First-principles data

1. bare Ir(111), surface Ir atom (bonded to 9 Ir, and to B of the adsorbate; 0.1 Å above the adsorbate-free surface's top heavy atom; one of 2 alike) beside the adsorbed product of the step BCl3 → BCl2* + Cl*, coverage 0.98 per nm²: RPBE ΔSCF on r²SCAN+rVV10 geometries (remark: its lab check passed, but had no case like this; the product may have lower forms) Ir 4f7/2 core-level binding energy relative to E_F (calibrated against one experimental peak) 60.31 eV, Ir 4f7/2 core-level shift with respect to the substrate line -0.50 eV